| Compound | Space group | Case | Functional | Remark | Result | experimental value |
|---|---|---|---|---|---|---|
| Zn2BaO3 | Immm, orthorhombic | - | HSE06 | - | smallest HSE06 direct gap between the first and second conduction bands near the band edge (up to 5 eV) 2.08 eV | - |
| Ni12Mn3Sb | P4/mmm, tetragonal | - | r2SCAN | - | formation energy per atom -0.2 eV/atom | - |
| Pd3LaSb2 | C2/m, monoclinic | (11-3)-oriented surface | RPBE | on (11−3), nearest to La, at a higher saddle than the lowest, with the bond at 1.32 Å | ETS for O2 dissociation in RPBE -0.75 eV | - |
| Mg3Al4Hf(HPO4)4(PO4)4·8H2O | P1 | (1-11) surface | r2SCAN | - | surface energy γ 0.5 J m⁻² | - |
| Al7InMgLa7O24 | P1, triclinic | - | r2SCAN | - | incompressibility 183 GPa | - |
| γ-InSe | R3m | - | rev-vdW-DF2 | - | mass density 5.39 g/cm³; formation energy with respect to competing phases -19 meV/atom | density 5.59 g/cm³ (rhombohedral) |
| Zn16AuY2 | R3m, rhombohedral | (01-11)-oriented surface | r2SCAN | - | surface energy γ 1.2 J m⁻² | - |
| Hf44SrB90 | Cmmm, orthorhombic | - | r2SCAN | - | net spin moment 0.0 Bohr magnetons per atom | - |